Calculated properties

Crystal & System & Theory & Remark & Result \\
\hline
a-Al$_{2}$O$_{3}$ surface, no adsorbates & ligand transfer O* + COF2 → O-COF* + F*, which hands F to a top Al atom (originally bonded to 3 O), in-plane supercell area: 1.11 nm2 & ωB97M-V//r²SCAN+rVV10 & not checked against measurements; a higher saddle may lie on the way; one patch of a glass that a learned potential made; the saddle covers only a later part of the step; the saddle covers only part of the step & barrier height for the reverse reaction 1.17 eV \\
pristine W(110) & C atom (bonded to H, 2 C and Ru; one of 4 alike) of intact adsorbed (2,4-dimethylpentadienyl)(ethylcyclopentadienyl)ruthenium, surface coverage 0.88 nm⁻² & r²SCAN ΔSCF on r²SCAN+rVV10 geometries & not checked against measurements; partly dissociated, with a bond stretched by over 18% & initial-state part of the C 1s shift (relative to C bonded to H, 2 C and Ru in gaseous Ru(EtCp)(dmpd), a mean over 4 such atoms, after adding the adsorbate-free surface's work function) 1.62 eV \\